Calculated properties

amorphous In-Ga oxide (In:Ga = 2:1), O atom (of a hydroxyl; neighbours In at 2.09 Å (which has 7 O), In at 2.19 Å (6 O), In at 2.36 Å (6 O); H at 1.006 Å; 1.01 Å from the defect) at interstitial H (charge +1; as a hydroxyl; nearest metals In at 2.3 Å, In at 2.5 Å, In at 2.8 Å, In at 2.8 Å and In at 2.8 Å) by r2SCAN with a full core hole (remark: such values missed their lab check; a learned potential made the glass) -> shift of the onset of the O K-edge absorption (relative to the same atom without the defect) 2.00 eV, shift of the centroid of the O K-edge absorption (relative to the same atom without the defect) 1.39 eV
amorphous In-Ga-Zn-O (In:Ga:Zn = 2:1:3), O atom (of a hydroxyl; neighbours Ga at 1.98 Å (which has 4 O), Zn at 2.25 Å (5 O), In at 2.29 Å (6 O); H at 0.975 Å; 0.97 Å from the defect) at interstitial H (charge +1; as a hydroxyl; nearest metals Ga at 2.4 Å, Zn at 2.6 Å, Zn at 2.7 Å, In at 2.7 Å and Ga at 3.0 Å) by LAK with a full core hole on r2SCAN geometries (remark: such values missed their lab check; a learned potential made the glass) -> shift of the onset of the O K-edge absorption (relative to the same atom without the defect) 1.45 eV, shift of the centroid of the O K-edge absorption (relative to the same atom without the defect) 0.53 eV
amorphous Ga-Zn mixed oxide with a molar Ga-to-Zn ratio of 2:1, O atom (neighbours Ga at 1.97 Å (which has 4 O), Zn at 1.97 Å (4 O), Zn at 2.10 Å (4 O), Zn at 2.11 Å (4 O); 3.89 Å from the defect) at an O vacancy (charge 0; the missing O was bonded to 3 Ga; nearest metals Ga at 1.6 Å, Ga at 1.7 Å, Zn at 3.4 Å, Zn at 3.4 Å and Ga at 3.5 Å) by r2SCAN with a full core hole (remark: such values missed their lab check; a learned potential made the glass; includes a lasting rearrangement of the glass) -> shift of the onset of the O K-edge absorption (relative to the same atom without the defect) -0.08 eV, shift of the centroid of the O K-edge absorption (relative to the same atom without the defect) -0.36 eV
amorphous InGaZnO4 (cooled at 3 K/ps), O atom (neighbours In at 2.08 Å (which has 5 O), In at 2.10 Å (4 O), In at 2.17 Å (6 O); 2.85 Å from the defect) at an O vacancy (charge 0; the missing O was bonded to 1 In, 1 Ga and 2 Zn; nearest metals Ga at 1.7 Å, Zn at 1.7 Å, In at 2.6 Å, Zn at 2.8 Å and Ga at 3.7 Å) by LAK with a full core hole on r2SCAN geometries (remark: such values missed their lab check; a learned potential made the glass) -> shift of the onset of the O K-edge absorption (relative to the same atom without the defect) -1.11 eV, shift of the centroid of the O K-edge absorption (relative to the same atom without the defect) 0.04 eV
amorphous Ga-Zn mixed oxide with a molar Ga-to-Zn ratio of 1:5, O atom (neighbours Ga at 1.85 Å (which has 4 O), Zn at 1.97 Å (4 O), Zn at 2.01 Å (4 O), Zn at 2.03 Å (3 O); 3.35 Å from the defect) at an O vacancy (charge 0; the missing O was bonded to 4 Zn; nearest metals Zn at 1.5 Å, Zn at 1.7 Å, Zn at 2.4 Å, Zn at 2.9 Å and Zn at 3.0 Å) by r2SCAN with a full core hole (remark: such values missed their lab check; a learned potential made the glass; includes a lasting rearrangement of the glass) -> shift of the onset of the O K-edge absorption (relative to the same atom without the defect) -0.25 eV, shift of the centroid of the O K-edge absorption (relative to the same atom without the defect) -0.03 eV
amorphous In-Zn mixed oxide with a molar In-to-Zn ratio of 5:1, O atom (neighbours Zn at 1.92 Å (which has 4 O), In at 2.05 Å (5 O), In at 2.12 Å (5 O); 2.47 Å from the defect) at an O vacancy (charge +2; the missing O was bonded to 3 In; nearest metals In at 2.2 Å, In at 2.4 Å, In at 2.7 Å, Zn at 2.9 Å and In at 3.4 Å) by LAK with a full core hole on r2SCAN geometries (remark: such values missed their lab check; a learned potential made the glass) -> shift of the onset of the O K-edge absorption (relative to the same atom without the defect) -0.65 eV, shift of the centroid of the O K-edge absorption (relative to the same atom without the defect) -0.14 eV